{"compound": "K2 O6 Sb1 Ta1", "space_group": "P4/mmm", "method": "r2SCAN meta-GGA", "softest optical mode frequency at q = 0 (negative if unstable) [1/cm]": 65.64}
{"compound": "Te-I", "system": "-3% uniaxial strain along [1-100]", "method": "PET-OMat-S+D3(BJ) (machine-learned potential)", "softest optical mode frequency at q = 0 (negative if unstable) [1/cm]": 79.90}
{"compound": "Pb1 S2 Sn1", "space_group": "P4/mmm", "method": "DFT (PBEsol)", "softest optical mode frequency at q = 0 (negative if unstable) [1/cm]": -79.43}
{"compound": "Ga", "space_group": "Cmce", "system": "-0.5% biaxial strain in the (100) plane", "method": "SevenNet-0 (machine-learned potential)", "remark": "doubtful: it relaxed to a cell whose proportions differ from the given one's by over 8%", "softest optical mode frequency at q = 0 (negative if unstable) [1/cm]": 58.59}